PET-OMAD-S (machine-learned potential) gives a Sn dopant on an In site in B2 RhIn (1 of 16 replaced) a substitution energy of 0.07 eV.

PBEsol gives a Sr dopant on a K site in K3B6O10Br (R3m) (1 of 6 replaced) a substitution energy of 0.71 eV.

r2SCAN+SOC predicts that Sb substituting for Ti in A15 Ti3Ir (Pm-3n) (1 in 24) has a substitution energy of -0.10 eV.

SevenNet-l3i5 (machine-learned potential) predicts that In substituting for Hg in Cs2HgSnTe4 (I-42m) (1 in 4) has a substitution energy of -0.49 eV.

SevenNet-0 (machine-learned potential) predicts that a Ge dopant on an In site in Hf4ZnInC2 (P-6m2) (1 of 4 replaced) has a substitution energy of -0.14 eV.

PBEsol predicts that Sb substituting for Te (site 1 of 2) in Pb8Se5Te3 (C2/m) (1 in 9) has a substitution energy of 1.41 eV.

HSE06 predicts that a N dopant on a S site in Cu2GeS2Te (Imm2) (1 of 10 replaced) (remark: doubtful: it includes the strain energy of another functional's geometry) has a substitution energy of 2.88 eV.

optPBE-vdW predicts that a Ca dopant on a K site in K2AuBr4 (P4/mmm) (1 of 8 replaced) (remark: doubtful: it includes the strain energy of another functional's geometry) has a substitution energy of -1.52 eV.

r2SCAN+D3(BJ) gives a Sb dopant on a S site (site 1 of 4) in Hf2ZrNbS8 (P-3m1) (1 of 24 replaced) a substitution energy of 3.54 eV.

mBEEF predicts that an Ir dopant on a S site (site 2 of 3) in TiS3 (P2_1/m) (1 of 24 replaced) (remark: doubtful: it includes the strain energy of another functional's geometry) has a substitution energy of 3.41 eV.

PBEsol predicts that a Ga dopant on an Al site in Ce3AlC (R-3m) (1 of 7 replaced) has a substitution energy of -0.36 eV.

r2SCAN+D3(BJ)-ATM gives a Nb dopant on a vanadium site (site 2 of 2) in YInV2O8 (I-4m2) (1 of 6 replaced) a substitution energy of -0.11 eV.

r2SCAN+SOC gives a Sn dopant on an In site in Sc3Rh2In3 (P-62m) (1 of 9 replaced) (remark: doubtful: it includes the strain energy of another functional's geometry) a substitution energy of -0.18 eV.

PBEsol predicts that Si substituting for As (site 1 of 4) in Ga3AlAs4 (P3m1) (1 in 16) has a substitution energy of 1.32 eV.

MACE-MPA-0 (machine-learned potential) gives Ta substituting for Fe (12-fold site) in Fe3Al2Si3 (P-1) (1 in 12) a substitution energy of 2.37 eV.

PET-OMat-S (machine-learned potential) predicts that Ag substituting for Au (5-fold site) in Sr2Au3Sn4Ge (C222) (1 in 9) has a substitution energy of 0.58 eV.

LDA predicts that a Ta dopant on a Zr site (next to 1 B and 5 N) in Zr5BN4 (I4/m) (1 of 15 replaced) (remark: doubtful: it includes the strain energy of another functional's geometry) has a substitution energy of 1.37 eV.

PBEsol gives a Pb dopant on an In site in Ti2NbIn (Fm-3m) (1 of 8 replaced) a substitution energy of 0.27 eV.

MACE-MPA-0+D3(BJ) (machine-learned potential) gives a vanadium dopant on a Hf site in Hf2ZrTiSe8 (C2/m) (1 of 8 replaced) a substitution energy of 2.32 eV.

PBEsol gives an In dopant on a Sn site in CaLa2CSn (P2/m) (1 of 6 replaced) a substitution energy of 1.09 eV.

PET-OMat-S (machine-learned potential) gives In substituting for Ta in D022 TaAl3 (I4/mmm) (1 in 9) a substitution energy of 2.95 eV.

LDA gives Al substituting for Ag in AgGaTe2 (I-42d) (1 in 8) (remark: doubtful: it includes the strain energy of another functional's geometry) a substitution energy of 0.90 eV.

r²SCAN gives Ga substituting for Sn in SnSi5C6 (P-4m2) (1 in 4) a substitution energy of -0.81 eV.

HSE06 predicts that a La dopant on a Ti site in C11b Ti2Pd (1 of 18 replaced) has a substitution energy of 2.04 eV.